First-principles data

At the r2SCAN meta-GGA level, HfZrP2 [P-3m1] shows a formation energy per atom of -1.50 eV per atom. At the r2SCAN+rVV10 level, La4Si4I3 [C2/m] shows a formation energy per atom of -1.21 eV per atom. At the r2SCAN meta-GGA level, Li14Mn2Se9 [P-3] shows a formation energy per atom of -1.34 eV per atom. According to r2SCAN meta-GGA, Sr3MgIn12 [P4/mmm] has a formation energy per atom of -0.31 eV per atom. According to r2SCAN meta-GGA, CdAmTiSbO7 [Imma] has a formation energy per atom of -2.49 eV per atom. According to r2SCAN+rVV10, Ba2InSbTe5 [Pnma] has a formation energy per atom of -1.13 eV per atom. At the r2SCAN meta-GGA level, La2Ru12As7 [P-6] shows a formation energy per atom of -0.46 eV per atom. At the r2SCAN meta-GGA level, Tl2USi4O12 [C2/c] shows a formation energy per atom of -2.76 eV per atom. According to r2SCAN meta-GGA, MgVB14 [Imma] has a formation energy per atom of -0.14 eV per atom. At the r2SCAN+rVV10 level, LaY2Bi3 [P-3m1] shows a formation energy per atom of -1.19 eV per atom. At the r2SCAN meta-GGA level, CoRuAlSi [Pmmm] shows a formation energy per atom of -0.61 eV per atom. According to r2SCAN meta-GGA, Ta3Mo13 [Amm2] has a formation energy per atom of -0.09 eV per atom. According to r2SCAN meta-GGA, HfAuZn3 [Pnma] has a formation energy per atom of -0.23 eV per atom. At the r2SCAN meta-GGA level, PmTiSbO6 [P-31c] shows a formation energy per atom of -2.82 eV per atom. At the r2SCAN+rVV10 level, C20H10N4O2 [P-1] shows a formation energy per atom of -0.03 eV per atom. According to r2SCAN meta-GGA, Pd5P [C2/m] has a formation energy per atom of -0.34 eV per atom. At the r2SCAN meta-GGA level, Sc4PTe2Se [P2/m] shows a formation energy per atom of -1.59 eV per atom. According to r2SCAN meta-GGA, NiBi2 [C2/m] has a formation energy per atom of 0.02 eV per atom. According to r2SCAN+U, beta-Fe2Mo3O12 has a formation energy per atom of -1.85 eV per atom. Experiment gives Fe2Mo3O12 (P21/c) a formation enthalpy of -2937 kJ/mol, or -1.791 eV/atom. At the r2SCAN meta-GGA level, K4CaPu3O12 [Im-3m] shows a formation energy per atom of -2.66 eV per atom. According to r2SCAN meta-GGA, NbRu3Ge2 [P4/mmm] has a formation energy per atom of -0.25 eV per atom. According to r2SCAN meta-GGA, Rb2KPbF8 [P2/m] has a formation energy per atom of -2.44 eV per atom. At the r2SCAN meta-GGA level, Mg2Zr [I4/mmm] shows a formation energy per atom of 0.00 eV per atom. According to r2SCAN meta-GGA, BaCu2InS4 [I-42m] has a formation energy per atom of -0.94 eV per atom. According to r2SCAN meta-GGA, LaPtGeO [P4/nmm] has a formation energy per atom of -2.04 eV per atom. At the r2SCAN+U+rVV10 level, Na2MnI2Br2 [Cmmm] shows a formation energy per atom of -1.38 eV per atom. According to r2SCAN meta-GGA, Cs2KIrO6 [Fm-3m] has a formation energy per atom of -1.15 eV per atom. At the r2SCAN meta-GGA level, DyRhZn [Pnma] shows a formation energy per atom of -0.79 eV per atom. At the r2SCAN+rVV10 level, SrZrAs2 [P6_3/mmc] shows a formation energy per atom of -1.37 eV per atom. At the r2SCAN meta-GGA level, LaAg4Ga8 [I4/mmm] shows a formation energy per atom of -0.15 eV per atom. According to r2SCAN meta-GGA, ZrCuSi [P4/nmm] has a formation energy per atom of -0.71 eV per atom. At the r2SCAN+rVV10 level, C12H14N2NiO4 [C2/c] shows a formation energy per atom of -0.33 eV per atom.